Computed values

r2SCAN predicts that Y₃MnRh₈ (space group No. 160) has a density of states at the Fermi energy of 0.57 per eV per atom. r2SCAN predicts that ordered Mg₂RhSn₀.₅Si₀.₅ (space group No. 187) has a density of states at the Fermi energy of 0.25 per eV per atom. r2SCAN gives the Mössbauer signal from 99Ru nuclei in Sc₂RuGa (space group No. 123) a Ru IS vs. Ru metal of -0.07 mm/s, a signed quadrupole coupling constant (QCC) of Ru of -0.29 mm/s, an electric field gradient (EFG) Vzz at ruthenium nuclei of -3.80 ×10²¹ V/m² and an asymmetry parameter η of the Ru EFG tensor of 0.00. r2SCAN gives Mg₂B (space group No. 166) a density of states at the Fermi energy of 0.28 per eV per atom. r2SCAN predicts that Cu₅ZnAl (space group No. 63) has an optical absorption per unit volume of a small spherical particle in water between 400 and 700 nm of 25 μm²/μm³ and an optical absorption per unit volume of a small spherical particle in water between 700 and 1350 nm of 2.4 μm²/μm³. r2SCAN predicts that ScCuB₄ (space group No. 55) has an absolute value of the nuclear quadrupole coupling constant of copper of 8.23 MHz and a highest NQR transition frequency for Cu of 4.12 MHz. r2SCAN+rVV10 gives C₁₀H₁₄FN₅O₅ (space group No. 4) a volume per atom of 8.7 Å^3/atom. r2SCAN gives Ta2FeCoRh2Zn2 (space group P-4m2) a density of states at the Fermi energy of 0.41 per eV per atom.